Calculated properties

ScAlO3 (Pm-3m) / SevenNet-l3i5 (machine-learned potential) / E_form: -2.83 eV atom⁻¹
LaAuZn (P-6m2, hexagonal) / GGA-PBEsol / E_form: -0.64 eV atom⁻¹
Mg3Zn2Te5 (I-4m2, tetragonal) / LDA (remark: doubtful: it includes the strain energy of another functional's geometry) / E_form: -0.62 eV atom⁻¹
ZrRuAu2 (P4/mmm) / OFR2 (remark: doubtful: it includes the strain energy of another functional's geometry) / E_form: -0.41 eV atom⁻¹
Li3PS4 (P-43m, cubic) / GGA-PBEsol / E_form: -0.96 eV atom⁻¹
In3B2NP4 (R3m) / PET-MAD-S 1.6 (machine-learned potential) / E_form: 0.03 eV atom⁻¹
Al2TeSe4 (I4/m, tetragonal) / PET-OMat-S (machine-learned potential) / E_form: -0.62 eV atom⁻¹
BaInGaTe4 (P-42m, tetragonal) / r²SCAN / E_form: -0.96 eV atom⁻¹